First-principles data

Y2ZnO4 [C2/m] was studied in r²SCAN, where its ε$_s$ equals 16. Within r²SCAN, monoclinic B$_8$O [Cm] is found to have an ε$_s$ of 7. rhombohedral CaFe$_2$Sb$_2$(PO$_4$)$_6$ [R-3] was studied in r2SCAN+U and HSE06, where its ε$_s$ equals 8. Within r2SCAN and PBEsol+U, monoclinic NiAsF [P2$_1$] is found to have an ε$_s$ of 35. orthorhombic Cu$_2$CdSiSe$_4$ [Pmn2$_1$] was studied in r²SCAN, where its ε$_s$ equals 11. Within r²SCAN, monoclinic SrZrSi$_2$O$_7$ [C2] is found to have an ε$_s$ of 12. Within r2SCAN and r2SCAN+rVV10, cinnabar HgTe is found to have an ε$_s$ of 33. In the lab, HgTe (zincblende, F-43m) shows a static permittivity of 20. monoclinic CdP$_2$O$_6$ [C2/c] was studied in r²SCAN, where its ε$_s$ equals 6. Within r²SCAN, monoclinic SrMg$_2$Al$_2$N$_4$ (strontium magnesium aluminum nitride) [Cm] is found to have an ε$_s$ of 14. Within r2SCAN and r2SCAN+rVV10, tetragonal MgGa$_2$Se$_4$ (magnesium gallium selenide) [I-4] is found to have an ε$_s$ of 9. Within r2SCAN and r2SCAN+rVV10, hexagonal HgP$_2$ (mercury phosphide) [P6$_3$/mmc] is found to have an ε$_s$ of 20. Within r2SCAN and r2SCAN+rVV10, monoclinic Sr$_2$P$_2$Se$_6$ [P2$_1$/c] is found to have an ε$_s$ of 9.